DFT results

| compound | case | method | remark | vacancy exchange barrier with a neighboring Hf vacancy [eV] |
|---|---|---|---|---|
| substitutional copper on an hafnium site in a-Hf<sub>41</sub>Si<sub>11</sub>N<sub>48</sub> | averaged over sites | RPBE on r²SCAN geometries | not checked against measurements; a learned potential made the glass; sites were chosen for an easy hop of the host's atom | 0.37 |